When a surface O atom (bonded to 3 Al; accepting an H bond from O; 2.9 Å below the adsorbate-free surface's top heavy atom) beside intact adsorbed Al(NMe2)3 on a-Al$_2$O$_3$ (7.2 OH/nm²) (adsorption density 0.90 nm⁻²) is calculated with r²SCAN+rVV10 (remark: one small patch, and a learned potential made the glass; the surface is metastable, as it has a lower form; at best metastable, as a reacted form is lower; a bond of the surface opens), the min. O-Al bond distance is 1.81 Å, the distance from O to its farthest bonded Al neighbor is 1.91 Å and the H···acceptor distance of the hydrogen bond accepted from O is 1.57 Å.